DFT results

WPt6Cu (space group P4/mmm, #123), Ag replacing Cu (AgCu), 1 in 4 | HSE06 | density of states within about 0.4 eV of the Fermi energy 0.459 states/eV per atom
Mg2SeTe (space group I-42d, #122), (110)-oriented surface, 8.8 Å film | PBEsol | IP 5.98 eV
ZrSnSe4, two-dimensional (2D) nanosheet | r2SCAN+rVV10 | EA 5.59 eV
Ga13Pb2As12Sb3 (space group Cm), far pair | PBEsol (remark: doubtful) | net spin magnetic moment per cell 0.184 μB | highest spin moment of any atom 0.014 μB
SnSb2Te4 (space group R-3m, #166), Ta replacing Sn (TaSn), 1 in 4 | rVV10 | net spin magnetic moment per cell 0.984 μB | highest spin moment of any atom 0.682 μB
YAgS2 (space group P3m1, #156), (11-20)-oriented surface, 8.0 Å film | PBEsol | γ_surf 0.64 J/m²
Ni5Cu6 (space group C2/m, #12), (001)-oriented surface, 10.7 Å film | MS-PBEl | density of states within about 0.2 eV of the Fermi energy 1.107 states/eV per atom
Zn2WO4 (space group C2/c, #15), Ag replacing Zn (AgZn), 1 in 8 | r2SCAN (remark: doubtful: a label or description may not fit the structure that was computed) | mean distance between the dopant and its 4 nearest neighbours 2.459 Å
In2GaAlSb4 (space group P-4m2, #115), Cd replacing In (CdIn) (site 2 of 3), 1 in 8 | r2SCAN+D3(BJ) | ΔE_sub 0.66 eV
Y4RuNi3 (space group P4/mmm, #123) | r2SCAN | density of states within about 0.2 eV of the Fermi energy 0.524 states/eV per atom
FeCoPtNi (space group I-4m2, #119) | HSE06 | highest spin moment of any atom 3.409 μB
In5GaSe3S3 (space group Cm, #8), two-dimensional (2D) nanosheet, 2 layers | MACE-MPA-0+D3(BJ) (machine-learned potential) | cleavage energy Ecl 0.29 J/m²
La2Rh3GaSi4 (space group P-4m2, #115), neutral Si monovacancy (VSi) (site 1 of 3), 30-atom cell, from the pure elements | r2SCAN | formation energy 1.94 eV
In3Ga2As4Sb (space group R3m, #160) | PET-OMat-S (machine-learned potential) | V/N 28.6 Å³ per atom
BaHfAs2 (space group R-3m), (11-20) surface, 4.0 Å film | HSE06 | calculated smallest valence-to-conduction band gap at the same k-point 1.625 eV
TiMo (space group Pmmn), (100) surface, 8.9 Å film | HSE06 | work function Φ 4.56 eV
CdHg2Zn3Se6 (space group Pmm2, #25), neutral Se monovacancy (VSe) (site 3 of 6), 24-atom cell | HSE06 | calculated maximum bandgap in the neighbourhood of the Fermi energy 1.655 eV | calculated energy gap between occupied and unoccupied states 1.655 eV
V7W2Mo2 (space group C2/m, #12), (001)-oriented surface, 17.1 Å film | HSE06 | calculated band-gap energy 0.00 eV
PdSnSe2 (space group R-3m, #166) | HSE06 | density of states within about 0.2 eV of the Fermi energy 0.510 states/eV per atom | avg. Fermi velocity vF 7.734 10⁵ m/s
RbMg4Bi3 (space group P4/mmm, #123), Sr replacing Rb (SrRb), 1 in 4 | r2SCAN | lattice parameter a 4.781 Å | unit cell dimension c 11.19 Å | mean distance between the dopant and its 20 nearest neighbours 4.298 Å | volumetric strain based on volume per atom -2.818 %
In3P2Sb (space group P3m1, #156), neutral P self-interstitial (P_{i}), 48-atom cell, from the pure elements | PBEsol | formation energy 2.22 eV
CaY3 (space group P-6m2, #187), (11-20)-oriented surface, 7.2 Å film | TM (remark: doubtful: it includes the strain energy of another functional's geometry) | γ_surf 1.05 J/m²
BaCa2Zn11 (space group Immm, #71) | r2SCAN | V/N 18.9 Å³ per atom
YAgSSe (space group R-3m, #166), (10-11)-oriented surface, 11.2 Å film | rev-vdW-DF2 | IP 5.40 eV